Calculated properties

Interstitial He in Ca2Pd5O12 [P-1] was studied in r2SCAN (remark: in a cell of 19 atoms), where its Eb of one added He atom equals -0.33 eV and its partial atomic volume of a single added He atom equals 4.1 Å3.

monoclinic Hf6Hg4Bi2N3 [C2/m] was studied in r2SCAN, where its D_calc equals 13.72 g/cm³, its crystal binding energy relative to isolated atoms equals 4.70 eV per atom and its total density of states (TDOS) at EF equals 0.408 per eV per atom.

Within r2SCAN, rhombohedral MoB6O12 [R-3] is found to have a ΔEf of -2.37 eV per atom.

tetragonal Ba2Nd2Cd2H [I-4] was studied in r²SCAN+rVV10, where its D_calc equals 5.86 g/cm³, its ΔE vs. competing phases equals 48 meV per atom and its total density of states (TDOS) at EF equals 0.81 per eV per atom.

The (110) surface of GaAlSe3 [Cm] was studied in r2SCAN, where its specific surface energy equals 0.41 J/m².

Within r²SCAN+rVV10, monoclinic aluminum thiophosphate (AlPS4) [C2/m] (spin-unpolarized) is found to have a D_calc of 2.54 g/cm³ and a crystal binding energy relative to isolated atoms of 3.94 eV per atom.

The (231) surface of orthorhombic Ca6NiCu5As6 [Amm2] was studied in r2SCAN (remark: on the NiCu3As2 side of (231), C next to Ca and Ni, H to Ca, Cu and Ni), where its energy of dissociatively adsorbed CH4 with adjacent fragments, using the r²SCAN functional equals -0.65 eV.

Within HSE06, trigonal Sr3PtTi2O9 [P-3c1] is found to have a calculated band-gap energy of 3.45 eV.

tetragonal Ag5Al3F14 [P4/mnc] was studied in r²SCAN+D4, where its V/N equals 12.4 A^3/atom.

Within r2SCAN, Hf2TaC3 [C2/m] is found to have a shear modulus G of 217 GPa and a Young's modulus of 517 GPa.

monoclinic CuGaGeSiP4 [Pc] was studied in SCAN, where its net spin moment equals 0.00 Bohr magnetons per atom.

The (110) surface of fluorite-type cobalt disilicide (spin-unpolarized) was studied in PBEsol, where its work function φ equals 4.95 eV. Experiment gives CoSi2 (Fm-3m) a work function of 4.4 eV.